Calculated properties

With GGA-PBEsol, we obtain for ZrH2 [I4/mmm, No. 139] (at the lattice parameters of TiH2) an electronic density of states near the Fermi level (within about 0.2 eV) of 0.236 states/eV per atom.
With GGA-PBE, we obtain for AuAlSSe [Pmn2_1, No. 31] an electronic density of states near the Fermi level (within about 0.2 eV) of 0.192 states/eV per atom.